compound	functional	remark	result
Al on AlGaAs2(001)	r2SCAN with HSE06 band edges	this method failed a lab check: a barrier's change between two contacts on one III–V crystal; this method failed a lab check: a barrier's change between two nitrides or other such compounds on Si or Ge	electron barrier height 0.93 eV; hole barrier height 0.81 eV
Hf2Pd on H-terminated diamond(100)	r²SCAN	-	interface energy per unit area 1.48 J/m^2
Fd-3m Ge(110)/P-4m2 InGaP2(100) [zincblende (110)], coincidence cell 3	r2SCAN+rVV10	this method missed its lab check	valence band offset of Ge with respect to InGaP2 0.84 eV; conduction band offset of Ge with respect to InGaP2 -0.17 eV
ZrO2 with a crystalline AuTa metal gate, interfacial oxygen 7 nm⁻²	r²SCAN	a learned potential made the glass; this method failed its lab check	effective work function 4.293 eV
P-3m1 HfS2(0001) with a P63/mmc Ti2AlN(0001) overlayer	r2SCAN+rVV10	-	smallest cross-interface atomic separation 2.31 Å; interfacial dipole -0.26 eV
SiO2 with an Os3Hf metal gate	r²SCAN	a learned potential made the glass	effective work function 4.063 eV; workfunction of the detached gate metal 3.905 eV
Ia-3 Y2O3(110) with a P6/mmm ScB2(10-11) overlayer	r2SCAN+rVV10	-	smallest cross-interface atomic separation 1.51 Å; interfacial dipole 2.03 eV
IrGe on InGaP2(110)	r2SCAN with HSE06 band edges	this method failed a lab check: a barrier's change between two contacts on one III–V crystal; this method failed a lab check: a barrier's change between two nitrides or other such compounds on Si or Ge	electron barrier height 0.93 eV; hole barrier height 0.80 eV
KNb0.5Ta0.5O3–Sr0.5Ba0.5HfO3 heterointerface, strained to PbSnO3 (001)	a dielectric-dependent hybrid+SOC	this method failed a lab check: barrier for electrons	conduction band offset of Sr0.5Ba0.5HfO3 with respect to KNb0.5Ta0.5O3 2.370 eV
TiN(001)/YSi(111) (CrB type)	r2SCAN+rVV10	-	interfacial work of separation 1.31 J/m^2; interfacial work of adhesion (bounded above by 2γ of the metal) 1.31 J/m^2; wetting angle 106 degrees; interface distance d_int 1.83 Å
In0.25Al0.5625Ga0.1875Sb–CdS0.125Se0.25Te0.625 heterointerface, strained to MgSe0.5Te0.5 (110)	HSE06+SOC	this method failed a lab check: barrier for electrons	conduction band offset of CdS0.125Se0.25Te0.625 with respect to In0.25Al0.5625Ga0.1875Sb -0.729 eV
K on H-terminated diamond(110)	r²SCAN	-	interface energy per unit area -0.72 J/m^2
Fd-3m LaMg2(100) with a Fm-3m HfN(100) overlayer	r2SCAN+rVV10	-	interfacial work of separation 1.89 J/m^2; smallest cross-interface atomic separation 2.27 Å; ΔΦ (HfN relative to LaMg2) -1.20 eV
I41/amd HfSiO4(110) on Fm-3m TaN(100)	r2SCAN+rVV10	this method missed its lab check	high-frequency relative permittivity ε_∞ of the film normal to the interface 3.67
In0.125Al0.875As0.375Sb0.625–GaSb heterointerface, strained to GaSb (001)	HSE06+SOC	-	conduction band offset of GaSb with respect to In0.125Al0.875As0.375Sb0.625 -0.278 eV; valence band offset of In0.125Al0.875As0.375Sb0.625 with respect to GaSb -0.527 eV; computed E_g(In0.125Al0.875As0.375Sb0.625) 1.395 eV; computed E_g(GaSb) 0.589 eV
P63/mmc Ru(10-11) with a R-3c Ga2O3(01-12) overlayer	r2SCAN+rVV10	an idealized interface; this method failed its lab check	ion-relaxed inverse interfacial capacitance C_i⁻¹ -1.8 m²/F; static EOT adder with relaxed ions -0.6 Å
TiRh3 on AlGaAs2(110)	r2SCAN with HSE06 band edges	this method failed its lab check	electron barrier height 0.89 eV; hole barrier height 0.85 eV
Y3Ge5 on CdTe(001)	r²SCAN	-	interface energy per unit area -0.17 J/m^2
F-43m InAs(110) on Imma SiB3(010)	r2SCAN+rVV10	-	interfacial work of separation 1.98 J/m^2; smallest cross-interface atomic separation 2.12 Å; interfacial dipole -1.27 eV
Pb on ZnO(10-10)	r²SCAN	-	interface energy per unit area 0.94 J/m^2
P63mc GaN(11-20) with a R-3m Ba3V2O8(0001) overlayer	r2SCAN+rVV10	-	interfacial work of separation 0.68 J/m^2; smallest cross-interface atomic separation 2.01 Å; interfacial dipole -3.20 eV
MoIr on c-BN(110)	r2SCAN with HSE06 band edges	this method failed its lab check	electron barrier height 3.14 eV; hole barrier height 2.64 eV
Rh(111) on TiO2(101) (anatase structure)	r2SCAN+rVV10	this method failed a lab check: a work of adhesion's change between two substrates	interfacial work of separation 1.16 J/m^2; interfacial work of adhesion (bounded above by 2γ of the metal) 1.16 J/m^2; wetting angle 124 degrees
I4/mmm CaO2(001)/Fm-3m Mg2Si(111)	r2SCAN+rVV10 with HSE06 band edges	-	valence band offset of CaO2 with respect to Mg2Si -3.51 eV; conduction band offset of CaO2 with respect to Mg2Si 1.07 eV